crystal, symmetry, experiment, functional, result
Li2CO3, Cm, "Li2CO3 (monoclinic, C2/c): density = 2.11 g/cm³", r2SCAN+rVV10, density ρ 2.16 g/cc; cohesive energy 5.29 eV/atom
Gd₂SBr₂, #166, -, r2SCAN+rVV10, density ρ 6.35 g/cc; signed distance to the hull of all other phases (positive above) -15 meV/atom; cohesive energy 5.05 eV/atom
RbAg₃Se₂, #164, -, r2SCAN meta-GGA, density ρ 5.00 g/cc; cohesive energy 2.90 eV/atom
ZrI₃, #59, ZrI3 (phase not stated): density = 5.18 g/cm³, r2SCAN+rVV10, density ρ 5.11 g/cc; signed distance to the hull of all other phases (positive above) -58 meV/atom; cohesive energy 3.70 eV/atom